Simulation summary

- NH2 adsorbed on fluorinated wurtzite ZnO(10-10), with 11.9 F per nm², coverage 0.75 per nm², intact: RPBE-D3//r²SCAN+rVV10 (remark: not checked against measurements; the gap nearly closes, so it's sensitive to the cell and method; the surface is metastable, as it has a lower form; a bond of the surface opens) adsorption energy (negative if bound) -1.01 eV
- gallium and vanadium co-doped tetragonal-phase ZrO₂ (P42/nmc), at 6.25% and 6.25% of cation sites, respectively, zero external stress, random alloy modelled by one Zr₂₈Ga₂V₂O₆₄ SQS: r²SCAN+rVV10 (remark: the tetragonal cell is distorted, and is tetragonal only on average) crystal density 5.890 g/cc, effective infrared-active mode frequency 259 cm⁻¹
- SiOCH(CH₃)₂ on Si-terminated C54-TiSi₂(111): rev-vdW-DF2 q_Bader(ads) -0.21 e, work-function difference between the surface with and without the adsorbate, one adsorbate per 1.36 nm² -0.31 eV, highest adsorbate normal-mode frequency (harmonic approximation) 3022 cm⁻¹
- the aqueous equilibrium [SbF3(OH)]⁻ + H2O ⇌ [SbF3(OH)2]²⁻ + H⁺: r²SCAN-D4/SMD//B3LYP-D4 with no outer waters and a literature proton hydration energy (remark: the same calculation in ωB97M-V/SMD missed its lab check; the method's mean absolute error on like measurements is 4.0 log units) pK_a at 25 °C 19.5
- hydroxylated monoclinic HfO₂ (-111) facet with 2.3 terminal OH and 2.3 μ-OH groups per nm², O atom (in C6H17HfN2O; bonded to H and Hf, and to Hf of the surface) of the adsorbed product of the step O-Hf(NEtMe)3* + H2O → O-Hf(NEtMe)2(OH)* + HNEtMe (earlier: Hf(NEtMe)4 binds at O-H and loses NEtMe as HNEtMe), surface concentration Γ = 0.76 nm⁻²: r²SCAN ΔSCF on r²SCAN+rVV10 geometries (remark: not checked against measurements; the product may have lower forms) O 1s CLS relative to O coordinated to 2 H in an isolated H₂O molecule -2.58 eV, initial-state term of ΔEB(O 1s) relative to O attached to 2 H in H₂O gas 0.66 eV, O 1s core-level shift minus its initial-state part, relative to O bonded to 2 H in gas-phase H₂O -3.24 eV
- Al(111)-supported Ir3 cluster, lowest energy found, reactions with the surface allowed: RPBE (remark: the same calculation in r2SCAN+rVV10 missed its lab check; may include a change of the surface itself; it reacts with the surface, and a lower structure may well be missing) binding energy per atom relative to isolated adatoms (positive = bound) 1.47 eV, formation energy per metal atom (reference: bulk metal) -1.17 eV, Eb/n relative to isolated gas-phase atoms (positive = bound) 7.70 eV
- cubic TaC (tantalum carbide) [Fm-3m], substitutional cobalt impurity at the carbon site (Co_C): RPBE on r²SCAN geometries (remark: not checked against measurements) heat of solution of cobalt (references: bulk Co, diamond-phase carbon) 2.92 eV
- an NbOI2-type monolayer of NbOI2, uniform polarization reversal at fixed lattice, at the transition state: r²SCAN+rVV10 (remark: not checked against measurements) shortest Nb-O bond distance (Nb coordination number 6) 1.84 Å, largest Nb-O separation within the 6-atom coordination shell of Nb 2.05 Å, shortest Nb-I bond distance (Nb coordination number 6) 2.78 Å, largest Nb-I separation within the 6-atom coordination shell of Nb 2.90 Å
- amorphous In-Ga-Zn oxide (In:Ga:Zn = 2:1:1), O atom (bonded to 4 In at 2.11 to 2.28 Å), defect-free, quenched sample 4: LAK on r²SCAN geometries (remark: such values missed their lab check; a learned potential made the glass; the sign means little, as η is near 1) ¹⁷O quadrupole coupling constant (C_Q) -2.26 MHz
- the gas-phase reaction SiF3I → SiF3 + I: a collision-limit estimate on r²SCAN-D4//PBE0-D3(BJ) (remark: not checked against measurements) upper-limit estimate of log10(k∞ / s⁻¹) at T = 200 °C -18.1, upper-limit estimate of log10(k∞ / s⁻¹) at T = 300 °C -12.1, upper-limit estimate of log10(k∞ / s⁻¹) at T = 400 °C -7.8
- bond scission of adsorbed SiH₂N(CH₃)₂ that gives N(CH₃)₂* and SiH₂* on the Si-terminated (110) surface of Mo₃Si: harmonic transition-state theory on r²SCAN+rVV10//rev-vdW-DF2 (remark: the same calculation in rev-vdW-DF2 missed its lab check on barriers; further bonds break past the saddle) log10(k1/s⁻¹), forward step, T = 200 °C 6.1, log10(k1/s⁻¹), forward step, T = 300 °C 7.5, log10(k1/s⁻¹), forward step, T = 400 °C 8.5, log10 of the backward rate constant in site⁻¹ s⁻¹ at 300 °C and unit coverages 9.8
- transition state for H₂O + cyclo[NHSiH₂NHSiH₂] → NH₂SiH₂NHSiH₂OH in the gas phase, singlet path; second reactant: a molecular model of a silazane ring of two Si; surface modeled: silicon nitride: ωB97X-D3(BJ) H-O distance (breaking bond) 1.06 Å, Mayer bond order for the H-O bond being cleaved 0.72, Si-N distance (breaking bond) 1.95 Å, Mayer bond order for the Si-N bond being cleaved 0.73, r_H–N (forming bond) 1.54 Å, Mayer bond order (MBO) of the H–N bond being formed 0.24
- amorphous InGaZnO4, Ga atom (bonded to 5 O; 3.82 Å from the defect) at interstitial H (charge -1; as H on metal; nearest metals Ga at 1.7 Å, Zn at 1.8 Å, Ga at 2.9 Å, Zn at 2.9 Å and Ga at 3.2 Å): DFT-r2SCAN (remark: such values missed their lab check; a learned potential made the glass; usually not the lowest form at this charge) gallium-71 quadrupolar coupling C_Q 26.7 MHz, electric field gradient asymmetry parameter 0.10
- cubic W (tungsten) [Im-3m], Zn on W's site at the coherent twin boundary on (112): PBEsol on r²SCAN geometries (remark: not checked against measurements) E_seg at the site nearest the fault plane, negative for binding 0.104 eV, segregation energy at the lowest-energy site near the fault (negative = bound) -0.312 eV
- initially bare NiSi(010), in the setting Pnma, whose b is the shortest axis, after adsorbing 10.6 Br per nm², reaction HBr(g) → Br(surface) + 1/2 H2(g), 1.13 nm² cell: RPBE//r²SCAN+rVV10 (remark: not checked against measurements; a rebuilt layer, which a real surface needn't reach; the starting surface has a lower form) avg. reaction energy, zero to current coverage -0.60 eV
- clean Ge(100) surface in the p(2×2) buckled-dimer reconstruction, etch step (*Ge)2(*GeF)GeF → (*Ge)2GeF2 + *Ge (F moving from its neighbour; once the site has reacted with 1 F2), 1.28 nm² supercell: r²SCAN+rVV10 zero-point energy correction to the barrier height -0.02 eV, zero-point correction to the reaction energy -0.01 eV
- gas-phase reaction Al(CH3CH(CH2)CH3)2(CH2CHCH2) → Al(CH3CH(CH2)CH3)(CH2CHCH2) + CH3CH(CH2)CH3: RPBE//PBE0-D3(BJ) (remark: not checked against measurements) enthalpy of reaction at 298 K 243.7 kJ/mol
- Al(N(CH₃)₂)2Cl* decomposition to Al(N(CH₃)₂)2* + Cl* on the Al termination of Al₃Ti(110): r²SCAN+rVV10//rev-vdW-DF2 (remark: this method puts whole depositions too far uphill) reaction energy at infinite separation of the adsorbed species 0.38 eV
- methylated amorphous SiO2 (a model of SiOCH), with 2.8 Si-CH3 and 1.4 OH per nm², carrying the product of C-H* + RuO4 → C-(RuO4·H)*, H2 adsorbed, 1.45 nm² cell: transition-state theory on HSE06-D3(BJ)//r²SCAN+rVV10 (remark: not checked against measurements; one patch of a glass that a learned potential made; the slab may have a lower form) log10 of the first-order rate constant for molecular desorption in s⁻¹ at 450 °C 13.2
- wurtzite AlN with Hf on 6.25% of the cation sites and compensating vacancies on 2.08% of the cation sites, (0001) film at -1% biaxial strain, one quasi-random Al44Hf3N48 cell: DFT (LDA) (remark: the same calculation in HSE06 missed its lab check) computed band gap (counting any defect levels) 2.7 eV
- the gas-phase reaction Sn(vinyl)Cl3 → SnHCl3 + C2H2: CCSD(T)//PBE0-D3(BJ) (remark: not checked against measurements) HTS − H_reactants at 298 K, single step 360.2 kJ/mol
- elementary step Al(CH₃)₂Cl₂* + Rh(CO)₂* → Rh(CH₃)(CO)₂* + Al(CH₃)Cl₂* on Al/Rh-terminated RhAl(110): r²SCAN+rVV10//rev-vdW-DF2 (remark: this method puts whole depositions too far uphill) reaction energy at infinite separation of the adsorbed species -0.12 eV
- gaseous TaCl(OMe), name: chloro(methoxo)tantalum: ωB97M-V//ωB97X-D3(BJ) (remark: not checked against measurements; a ground state's spin is unsure) vertical detachment energy of the anion 1.26 eV
- NH₂O⁻ attack on cluster-modeled low-k organosilicate (Si(OSiH₃)₃-CH₃) in water with Si-C bond rupture, with 3 extra explicit water molecules and 1 M etchant, via an associative route: LC-ωPBE-D3(BJ)/SMD//B3LYP-D4 (remark: this method missed its lab check) ΔGPC relative to isolated reactants (T = 25 °C) -83.1 kJ/mol
- gaseous GaMe2F, name: fluorodimethylgallium: B2GP-PLYP-D3(BJ)//ωB97X-D3(BJ) (remark: not checked against measurements) IP_ad 9.54 eV, electron affinity E(optimized neutral) − E(optimized anion) 0.15 eV, vertical detachment energy of the anion 1.11 eV
- cubic NiAl (nickel monoaluminide) [Pm-3m], substitutional manganese impurity at the aluminum site (Mn_Al): DFT-PBEsol Mn defect site moment along the supercell's total magnetic moment 3.24 μB
- [Zr(OH)₂(H₂O)₆]²⁺ + NH₃ ⇌ [Zr(NH₃)(OH)₂(H₂O)₅]²⁺ + H₂O in water: r²SCAN-D4/SMD//B3LYP-D4 with 12 explicit outer waters (remark: not checked against measurements, and ωB97M-V/SMD's mean absolute error on binding constants is 1.8 log units) logarithm of the equilibrium constant (log_10 K) at 25 °C -0.4
- β-Si3N4 [P63/m], Er on Si's site, charge -1, no free-carrier scattering, 1e20 defects/cm³: r²SCAN + T-matrix and Boltzmann transport (remark: this method missed its lab check on dopants that give free carriers; this method makes the pure crystal's conductivity far too high) mean phonon-defect scattering rate τ⁻¹ at 2 THz from the mass perturbation VM alone 4.9 ns⁻¹, mean phonon-defect scattering rate τ⁻¹ at 3 THz from the mass perturbation VM alone 61 ns⁻¹, mean phonon-defect scattering rate τ⁻¹ at 4 THz from the mass perturbation VM alone 280 ns⁻¹, mean phonon-defect scattering rate τ⁻¹ at 6 THz from the mass perturbation VM alone 160 ns⁻¹, mean phonon-defect scattering rate τ⁻¹ at 8 THz from the mass perturbation VM alone 85 ns⁻¹, mean phonon-defect scattering rate τ⁻¹ at 12 THz from the mass perturbation VM alone 70 ns⁻¹
- alpha-alumina, carbon–gallium defect pair (C_Al–Ga_Al), charge state +1, C1 symmetry: DFT-r2SCAN average C–O bond length over 3 bonds to the defect C 1.298 Å, net integrated spin magnetization 0 μB
- gaseous CHCl=CHCl, name: (Z)-1,2-dichloroethylene: binary-encounter-Bethe (BEB) theory on Hartree-Fock orbitals with an ωB97M-V threshold (remark: not checked against measurements) electron-impact total ionization cross section (TICS) at 10 eV 0.0497 Å², electron-impact total ionization cross section (TICS) at 12 eV 0.359 Å², electron-impact total ionization cross section (TICS) at 15 eV 1.33 Å², electron-impact total ionization cross section (TICS) at 20 eV 3.63 Å², electron-impact total ionization cross section (TICS) at 30 eV 6.97 Å², electron-impact total ionization cross section (TICS) at 50 eV 9.77 Å²
- O_Si in TiSi(210) (Si/Ti-terminated, site depth 3.4 Å), axes b < c < a, O relaxes off the site: RPBE on rescaled rev-vdW-DF2 geometries (remark: the same calculation in rev-vdW-DF2 missed its lab check on pure metals) substitution energy ΔE_sub (O reservoir: H₂O gas minus H₂, Si reservoir: solid Si) 0.71 eV, energy of segregation from the corresponding site 5.0 Å deep to this site (negative if favorable) -0.32 eV
- zinc-blende Ge₀.₅Si₀.₅, substitutional vanadium impurity at the germanium site: DFT-HSE06 (remark: this charge state isn't settled) nearest-neighbour V–Si distance, charge state +1 2.46 Å, V dopant offset from the lattice site at q = +1 0.46 Å, nearest-neighbour V–Si distance, charge state -1 2.41 Å, V dopant offset from the lattice site at q = -1 0.12 Å